Task: estimate the r2SCAN+rVV10 result for a neutral strontium self-interstitial (Sr_i) in Sr2IrNi (R3m) (periodic cell with 28 atoms).
Answer: N(E) within ~0.4 eV of E_F 1.014 states/eV per atom

Q: What does HSE06 give for a neutral Zn vacancy (site 1 of 3) in Ca6Zn5Ga (Cmmm) (36-atom cell)?
A: The N(E) within ~0.4 eV of E_F is 0.515 states/eV per atom.

Task: estimate the HSE06 result for SrGa6 (P4/mmm).
Answer: N(E) within ~0.4 eV of E_F 0.255 states/eV per atom

Task: estimate the LDA result for substitutional bromine on the sulfur site (Br_S) in a sheet of HfSTe (8.33% Br doping).
Answer: N(E) within ~0.4 eV of E_F 0.259 states/eV per atom

Q: What does OFR2 give for Cd substituting for Si in A15 Mo3Si (Pm-3n) (25% Cd)?
A: The N(E) within ~0.4 eV of E_F is 0.486 states/eV per atom.

Q: What does PBEsol give for substitutional tin on the arsenic site (Sn_As) in Ba2As (I4/mmm) (1 of 10 replaced)?
A: The N(E) within ~0.4 eV of E_F is 0.601 states/eV per atom.

Q: What does r2SCAN+SOC give for a neutral Cu-on-Ag antisite (4-fold site) in La2Ag3CuAl4 (P-4m2) (40-atom cell)?
A: The N(E) within ~0.4 eV of E_F is 0.589 states/eV per atom.

Q: What does AM05 give for HfRhPtAl (I-4m2)?
A: The N(E) within ~0.4 eV of E_F is 0.368 states/eV per atom.

Task: estimate the vdW-DF3-opt2 result for neutral oxygen at an interstitial site (O_i) in Sr4Mg3 (P6/mmm) (periodic cell with 42 atoms).
Answer: N(E) within ~0.4 eV of E_F 1.046 states/eV per atom

Q: What does PBEsol give for a neutral copper-site vacancy (V_Cu) (site 2 of 3) in AuCu5Zn2 (Pbam) (periodic cell with 32 atoms)?
A: The N(E) within ~0.4 eV of E_F is 0.294 states/eV per atom.

Task: estimate the r2SCAN result for Fe8Co2Ni5Pt (Fmm2) (near configuration).
Answer: N(E) within ~0.4 eV of E_F 0.734 states/eV per atom, spin polarisation in the vicinity of the Fermi level -63.43 %, total spin moment m_s of the cell 60.88 μ_B, highest spin magnetic moment among all atomic sites 3.080 μ_B and pair interaction energy E_int (negative values indicate attraction) 0.040 eV

Task: estimate the HSE06 result for MgPt2Al (P4/mmm).
Answer: N(E) within ~0.4 eV of E_F 0.223 states/eV per atom